Simulation summary

Within AM05, a neutral lead vacancy defect (site 2 of 3) in MgPb3S3Se (P1, #1) (32-atom cell, from the pure elements) (remark: doubtful: it includes the strain energy of another functional's geometry) is found to have an E_form of 2.45 eV. The (100) surface of TlSe-type InGaSe2 (I4/mcm) (4.0 Å film) was studied in DFT-HSE06, where its electron affinity (EA) equals 5.35 eV. Within PET-OMat-S (machine-learned potential), a neutral germanium vacancy defect (site 1 of 2) in MgZnGe3O8 (Cm, #8) (26-atom cell, from the pure elements) is found to have an E_form of 9.47 eV. TeS (C2) was studied in r2SCAN+D3(BJ)-ATM+SOC (remark: doubtful: the cell and its end members may not have kept one structure), where its mixing energy relative to S and Te in the P3221 structure equals 26.22 meV/atom. the (101) CuInSn surface (P42/mmc, #131) (14.6 Å film) was studied in MACE-MPA-0 (machine-learned potential), where its specific surface energy equals 0.46 J/m². Within DFT-HSE06, a neutral In vacancy in HfPd6In (P4/mmm) (32-atom cell, from the pure elements) (remark: doubtful: it includes the strain energy of another functional's geometry) is found to have an E_form of 3.86 eV. Within DFT-PBEsol, Cd substituting for Mn in MnCo2Ge (Fm-3m) (12.5% Cd) is found to have a density of states within about 0.4 eV of the Fermi energy of 0.460 states/eV per atom, a spin polarization near the Fermi level of 52.05 %, a total spin magnetic moment of the cell of 35.01 μB and a max. atomic spin moment m_s of 3.005 μB. Within DFT-r2SCAN, neutral antisite arsenic on the manganese sublattice in BaMn2As2O (P4/mmm, #123) (24-atom cell) is found to have a density of states within about 0.4 eV of the Fermi energy of 0.368 states/eV per atom, a spin polarization near the Fermi level of 10.14 %, a total spin magnetic moment of the cell of 5.024 μB and a max. atomic spin moment m_s of 3.900 μB. Within DFT-HSE06, the (100) BaVNiP2 surface (I-4m2, #119) (5.8 Å film) is found to have a density of states within about 0.2 eV of the Fermi energy of 0.166 states/eV per atom, a spin polarization near the Fermi level of -8.26 % and a max. atomic spin moment m_s of 1.971 μB. TaIr5 (Cmmm) was studied in MS0, where its calculated electronic band gap equals 0.00 eV. Within DFT-r2SCAN, neutral antisite magnesium on the zirconium sublattice (6-fold site) in MgZr3C2 (P63/mmc, #194) (36-atom cell) is found to have a density of states within about 0.4 eV of the Fermi energy of 0.547 states/eV per atom. Zr3Mn2Zn (P4/mmm, #123) was studied in PBEsol+DMFT, where its largest persistent d-electron local moment in the paramagnet equals 0.522 μB, its largest unscreened (instantaneous) d-shell local moment equals 1.923 μB and its effective mass enhancement equals 1.361. Within DFT-r2SCAN, a substitutional boron impurity at the carbon site (site 1 of 2) in V8Ga2C3N3 (P-3m1, #164) (11.1% B) is found to have a density of states within about 0.4 eV of the Fermi energy of 0.610 states/eV per atom. Within r2SCAN+SOC, ordered Sr0.5Ca2.5Mg2 (P4/mmm, #123) (remark: doubtful: it includes the strain energy of another functional's geometry) is found to have a formation energy of -0.06 eV/atom. Within DFT-r2SCAN, the (010) surface of CuGe2P3 (Cc) (5.7 Å film) (remark: doubtful) is found to have a WF of 5.21 eV. the (001) Sc2TiMnSi2 surface (P-4m2, #115) (7.0 Å film) was studied in PET-OMat-S (machine-learned potential), where its specific surface energy equals 0.87 J/m².